DFT results

| Crystal | Space group | Case | Functional | Remark | Result |
|---|---|---|---|---|---|
| CdSe | P63mc | wurtzite structure, in tension along [10-10], other stresses relaxed | HSE06 on r2SCAN geometries | on a coarse k-mesh that may miss the band edges | band gap (at r2SCAN's highest stress) 0.90 eV |
| gas-phase abstraction Ru(CH2CHCH2)2(cod) + OH → Ru(cyclo[CH2CH2CHCHCH2CHCHCH])(CH2CHCH2)2 + H2O | - | cod: 1,5-cyclooctadiene | ωB97X-D3(BJ) | - | Hirshfeld charge on the Ru in the first product 0.39 e; O-H distance (new bond in the second product) 0.96 Å; O-H Mayer bond order (new bond in the second product) 1.00; Hirshfeld charge on the O in the second product -0.33 e |
| amorphous 3:1:2 indium-gallium-zinc oxide | - | O atom (neighbours Zn at 1.95 Å (which has 4 O), In at 2.13 Å (5 O), In at 2.16 Å (5 O), In at 2.17 Å (6 O); 2.59 Å from the defect) at an O vacancy (charge 0; the missing O was bonded to 4 In; nearest metals In at 2.0 Å, In at 2.1 Å, In at 2.2 Å, In at 2.6 Å and Ga at 3.5 Å) | r2SCAN | not checked against measurements; a learned potential made the glass; includes a lasting rearrangement of the glass; with the core hole its sign may differ | initial-state O 1s binding-energy shift (relative to its element's mean in the defect-free film) 0.32 eV; initial-state O 1s binding-energy shift (relative to the same atom without the defect) 0.57 eV |
| B diffusion into the Ir(100) surface | - | 1.7 B/nm², most stable site at depth ≤ 2.15 Å → most stable site at 2.15–4.3 Å depth | RPBE on rescaled rev-vdW-DF2 geometries | not checked against measurements; the real surface reconstructs, unlike this one; a host atom moved far off its site; the saddle leads to a state with a displaced host atom; not the effective barrier, as the route passes a lower minimum that would trap the atom | energy of the saddle point relative to the starting site (without zero-point energy) 1.50 eV |
| adsorbed NF3 on fluorinated bixbyite-phase Y2O3(111) with a bridging F density of 3.1 nm⁻² | - | not dissociated, surface concentration 0.52E14 cm-2 | r2SCAN+rVV10 | not checked against measurements; at best metastable, as a reacted form is lower in r2SCAN+rVV10 | adsorption energy (negative if bound) -0.47 eV |
| zinc-blende SiC | - | Si_i, 3C polytype, charge +2, spin 1, about C3v symmetry, nucleus: Si with 4 C at 1.83 Å and 6 Si at 2.38 to 2.40 Å, part of the defect and with the most spin | PBEsol on HSE06 geometries | the ground state is unsure; the cell is far too small for this state | net spin on the atom (in its Voronoi cell) 0.048 electrons |
| SiO2-covered Si3N4 | - | O atom (bonded to 1 Si at 1.62 Å and 1 As at 1.90 Å with an angle of 119°; bonded to the added As; 0.8 Å into the amorphous Si3N4 from the interface) at a Si dangling bond (backed by two N and one O) with As in place of the Si (charge -2; at the interface) in a stack | HSE06 | one small model of the interface | intrinsic-atomic-orbital (IAO) charge of O (ground state) -0.89 e |
| RuTi | Pm-3m | Cd migration by the vacancy mechanism, on Ru's site, paired with a vacancy of Ru, rich limits set by the pure elements or spontaneous vacancies, ignoring other compounds | PBEsol on r2SCAN geometries | the same calculation in r2SCAN missed its lab check; an upper bound; diffusion in real samples may be far faster | activation energy of diffusion with equilibrium vacancies (Ru-rich) 6.62 eV; activation energy of diffusion with equilibrium vacancies (Ti-rich) 5.11 eV |
| HfO2 | Pca21 | Sr on Hf's site next to Sr on Hf's site, in its lowest form at each charge | HSE06 | the supercell may bias an open shell's anisotropy; not checked against measurements | transition level above the valence band top at a hydrostatic volume change of -1.5% (-1/-2) 1.188 eV; transition level above the valence band top at a hydrostatic volume change of +1.5% (-1/-2) 1.122 eV; transition level above the valence band top at -2% biaxial strain in the (001) plane (-1/-2) 1.221 eV; transition level above the valence band top at +2% biaxial strain in the (001) plane (-1/-2) 1.070 eV; transition level above the valence band top at -1% strain under uniaxial stress along [100] (-1/-2) 1.123 eV; transition level above the valence band top at +1% strain under uniaxial stress along [100] (-1/-2) 1.180 eV |
| alpha-quartz SiO2 | P3221 | (Ga_Si–Li_i) defect complex, charge -1, spin 1/2, about C1 symmetry, nucleus: Ga with 4 O at 1.85 to 2.11 Å, part of the defect and with the most spin | r2SCAN on HSE06 geometries | this charge is never the stable one; the isotropic part lacks core polarization; in a test radical the isotropic part was over 25% off the all-electron value | isotropic ⁶⁹Ga hyperfine coupling a 4124 MHz; axial ⁶⁹Ga hyperfine coupling b (A∥ = a + 2b) 56.4 MHz |
| Si | - | Rh_i, charge +1, spin 1, about Td symmetry, nucleus: Si with 4 Si at 2.33 to 2.35 Å, 4.82 Å from the atom with the most spin, mean of 4 alike | DD-PBE0 on HSE06 geometries | the isotropic part lacks core polarization | isotropic ²⁹Si hyperfine coupling a 2.95 MHz; axial ²⁹Si hyperfine coupling b (A∥ = a + 2b) 0.23 MHz |
| the reaction SiH2I2* → SiH2I* + I* on Ni/Si-terminated NiSi(111) precovered with 1.9 (EtCp) per nm² | - | 1.54 nm² cell | optB88-vdW//rev-vdW-DF2 | the same calculation in rev-vdW-DF2 missed its lab check on clean surfaces' barriers | activation barrier from the adsorbed reactant 0.00 eV; reverse activation barrier from the separately adsorbed products 1.53 eV; energy of the transition state relative to the gas-phase reactant -0.93 eV |
| GaN | - | (Ca_Ga–Sc_Ga) defect complex, charge +1, spin 1, about Cs symmetry, nucleus: Ga with 4 N at 1.91 to 1.99 Å, 1.99 Å from the atom with the most spin, mean of 2 alike | r2SCAN on HSE06 geometries | - | quadrupole coupling eQVzz/h of ⁶⁹Ga 20.9 MHz; net spin on the atom (in its Voronoi cell) -0.006 electrons |
| amorphous In-Zn oxide (In:Zn = 1:5) | - | In atom (bonded to 6 O; 3.84 Å from the defect) at interstitial H (charge +1; as a hydroxyl; nearest metals Zn at 2.4 Å, Zn at 2.4 Å, Zn at 2.5 Å, Zn at 2.6 Å and Zn at 2.7 Å) | LAK on r2SCAN geometries | such values missed their lab check, which had only other elements; a learned potential made the glass; includes a lasting rearrangement of the glass | quadrupole coupling C_Q of ¹¹⁵In 78 MHz |
| Ce-substituted In2O3 (Ia-3, 6.25% of the In sublattice, dopant concentration 1.9×10²¹ cm⁻³) | - | neutral dopant in a periodic supercell, site coordinated by 6 O, undoped r2SCAN lattice parameters, site symmetry 2, without SOC | HSE06 on r2SCAN geometries | not checked against measurements; another form is close in energy, and other methods may prefer it; dopant states pin the Fermi level, so the carrier count is an estimate | Fermi level above the conduction band edge (undoped host with as many electrons in rigid bands) 0.642 eV; density of states at the Fermi level (undoped host with as many electrons in rigid bands) 8.3e+20 per eV per cm³ |
| bare (110) surface of rutile TiO2 | - | surface Ti atom (bonded to 5 O, and to F of the adsorbate; 1.2 Å below the adsorbate-free surface's top heavy atom; one of 2 alike) beside reacted MoF6 (split into F4MoO (with O from the slab, on O and Ti) and 2 × F (on Ti)), 0.87 nm⁻² coverage | PBEsol ΔSCF on r2SCAN+rVV10 geometries | its lab check passed, but had no case like this; its calibration, in a metal, may not carry over; other products may be lower; less sure for a transition metal in a compound | core-level Ti 2p3/2 binding energy (from the vacuum level of the adsorbate-free surface, calibrated to one measured line) 463.24 eV |
| reaction Cu(acac)2* → Cu(CH3C(O)CHC(CH2)O)(acac)* + H* on Al-terminated θ-CuAl2(001) precovered with 16.4 H per nm² | - | 1.83 nm² cell, acac: acetylacetonate | harmonic transition-state theory on optB88-vdW//rev-vdW-DF2 | the same calculation in rev-vdW-DF2 missed its lab check on clean surfaces' barriers; the barrier may be too high, as the path starts above the reactants' lowest state; the surface itself rearranges; the layer rearranges into a higher form than its reference, and a lower one may exist; may include a further rebuilding of the surface; may be too fast, as any rise to the separated fragments isn't counted | log10 of the reaction probability per collision from the gas (300 °C, if the layer doesn't block it) 0.0 |
| reaction MoO2(acac)2* → MoO2(acac)* + acac* on Mo(110) precovered with 1.1 acac per nm² | - | 1.75 nm² cell, acac: acetylacetonate | RPBE//rev-vdW-DF2 | the barrier may be far too high, as the path may not begin at the reactant's lowest pose; the search may have missed a lower arrangement of the layer | energy of the transition state relative to the gas-phase reactant -1.92 eV |
| CH3C(O)CHCCH_ad → CH2C(O)CHCCH_ad + H_ad on the (010) facet of ScSi terminated by both Sc and Si (axis lengths c < a < b) | - | - | optB88-vdW//rev-vdW-DF2 | not checked against measurements | reaction energy (each species adsorbed separately) 0.10 eV |
| amorphous 1:1:2 indium-gallium-zinc oxide | - | Ga atom (with a share of the trapped electrons; neighbours O at 1.84, 1.89 and 1.93 Å; nearest metal Ga at 2.44 Å; 1.74 Å from the defect) at an O vacancy holding one H (charge -1; as H on metal; the missing O was bonded to 2 Ga and 1 Zn; nearest metals Ga at 1.5 Å, Ga at 1.7 Å, Zn at 2.1 Å, Zn at 3.2 Å and Zn at 3.4 Å) | r2SCAN ΔSCF | not checked against measurements; a learned potential made the glass; metals trap two of the electrons, and in HSE06 such forms are almost never as stable as charge +1; without the cell's charged background, about 0.2 eV higher per unit of positive charge | core-level Ga 2p binding-energy shift (relative to its element's mean in the defect-free film) -0.76 eV |
| Pd2Si | P-62m | Fe2P structure, sheared on the (0001) plane in the [-12-10] direction, all other stresses zero | r2SCAN | - | distance between the Pd-Si neighbours that the load stretches most (at 14% shear strain) 3.099 Å; distance between the Pd-Si neighbours that the load stretches most (at 15.4% shear strain) 3.153 Å; distance between the Pd-Si neighbours that the load stretches most (at 17.5% shear strain) 3.234 Å; distance between the Pd-Si neighbours that the load stretches most (at 21% shear strain) 3.359 Å |
| ordered Hf0.5Zr0.5O2 | Pc | Co_Hf, polar orthorhombic phase, Hf and Zr in alternate (001) planes, charge -3, spin 1, about C1 symmetry, nucleus: O with 1 Hf at 2.08 Å, 2 Zr at 2.11 to 2.17 Å and 1 Co at 2.35 Å, 2.35 Å from the atom with the most spin | PBEsol on HSE06 geometries | - | isotropic ¹⁷O hyperfine coupling a -12.6 MHz; axial ¹⁷O hyperfine coupling b (A∥ = a + 2b) -2.77 MHz; quadrupole coupling eQVzz/h of ¹⁷O 0.99 MHz; net spin on the atom (in its Voronoi cell) 0.025 electrons |
| a-InGaO (In:Ga = 1:2) | - | O atom (neighbours Ga at 1.83 Å (which has 4 O), Ga at 1.87 Å (5 O), In at 2.16 Å (6 O)), melt-quench model no. 5, without defects, 1 eV smearing, energy calibration from the experimental ZnO peak position | LAK with a full core hole on r2SCAN geometries | such values missed their lab check; a learned potential made the glass | onset of the O K-edge absorption (where the cross-section reaches 0.25 Mb) 532.75 eV; centroid of the O K-edge absorption (over 528 to 548 eV) 538.54 eV; peak energy of the O K-edge absorption (1st of 2 peaks) 534.4 eV; peak energy of the O K-edge absorption (2nd of 2 peaks) 539.7 eV |
| CF2 adsorbed on Pt(111), with a quarter layer of O in fcc hollows (2×2) | - | coverage 0.94 per nm², intact | rev-vdW-DF2 | not checked against measurements; at best metastable, as a reacted form is lower in r2SCAN+rVV10; a bond of the surface opens | adsorption energy (negative if bound) -3.10 eV |